HISS gives the Ti_Sr defect in SrSnO3 (strontium stannate) (Imma) (1 of 8 replaced) a computed largest E_g near the Fermi energy of 2.438 eV and a computed gap between the highest occupied and lowest unoccupied levels of 1.785 eV. Measurements on undoped SrSnO3 (Pnma) find a band gap of 4.16 eV.

HSE12+SOC gives the O_N defect in Ta4Al2CN (P-3m1) (1 of 4 replaced) a DOS near E_F (about ±0.4 eV) of 0.273 states/eV per atom.

DFT (r2SCAN) predicts that a (001) slab of HfTaGe (P4/nmm) (film 7.4 angstroms in thickness) has an electron work function of 3.0 eV.

PBEsol+DMFT predicts that a (11-20) slab of Sr2RhZn (R3m) (film 6.5 angstroms in thickness) has a largest persistent d-electron local moment in the paramagnet of 0.035 Bohr magnetons, a largest instantaneous d-shell moment m_inst of 0.906 Bohr magnetons and a quasiparticle mass enhancement of 1.023.

DFT (LDA) gives Se substituting for O (site 1 of 3) in LaB3O6 (C2/c) (1 in 36) a computed largest E_g near the Fermi energy of 3.580 eV and a computed gap between the highest occupied and lowest unoccupied levels of 3.580 eV.

r2SCAN+rVV10 predicts that the Cu_Mn defect (site 1 of 2) in Mn4CoNi15 (P4/mmm) (with 25% copper) has a DOS near E_F (about ±0.4 eV) of 0.765 states/eV per atom, a spin polarization near the Fermi level of -53.29 %, a net spin magnetic moment per cell of 22.79 Bohr magnetons and a maximum atom-resolved spin moment of 3.633 Bohr magnetons.

hybrid DFT (HSE06) gives the (10-10) surface of ScHf2N3 (P-3m1) (13.7 Å film) an electron work function of 4.1 eV.

DFT (PBEsol) predicts that the (110) surface of MoPd2Si3 (Pmc21) (9.6 Å film) has an electron work function of 4.8 eV.

optB86b-vdW gives the V_Pd^× defect (next to 5 Pd, 8 Zn and 1 Zr) in ZrPd4Zn5 (P4/mmm) (40-atom cell, chemical potentials of the pure elements) (remark: doubtful: it includes the strain energy of another functional's geometry) an energy of formation of 1.5 eV.

r2SCAN+rVV10 gives the Na_Sr^× defect in NaSr2RuO6 (P2_1/c) (periodic cell with 40 atoms) a net spin magnetic moment per cell of 3 Bohr magnetons and a maximum atom-resolved spin moment of 0.513 Bohr magnetons.

DFT (PBEsol) gives a (001) slab of Mn2Ge (I4/mmm) (film 12.3 angstroms in thickness) an electron work function of 4.3 eV.

WC gives a (10-10) slab of RhGe4 (P3_121) (film 14.3 angstroms in thickness) a computed band gap of 0.0 eV. Experimentally, bulk RhGe4 (hexagonal, P3121) has a band gap of 0 eV (a metal, no gap).

r2SCAN+SOC predicts that Mg2TiSn (P4/mmm) has a DOS near E_F (about ±0.4 eV) of 0.590 states/eV per atom.

PET-OMat-S (machine-learned potential) gives InAl5P2Sb4 (Cm) an arithmetic mean of the Voigt and Reuss shear moduli of 28.61 GPa, an isotropic Young's modulus in the Voigt–Reuss–Hill (VRH) scheme of 72.79 GPa, a Poisson's ratio from the Hill-averaged bulk and shear moduli of 0.272 and an empirically predicted hardness H_V of 4.320 GPa.

HSEsol+SOC gives the (110) surface of Zr2AuAg (P4/mmm) (4.3 Å film) a DOS near E_F (about ±0.2 eV) of 0.806 states/eV per atom.

hybrid DFT (HSE06) gives the Se_Bi defect in rhombohedral bismuth telluride (with 25% selenium) a computed gap between the highest occupied and lowest unoccupied levels of 0.000 eV.